{"formula": "FeNi", "sg": "No. 187", "xc": "rVV10", "calculated bandgap energy [eV]": 0.00}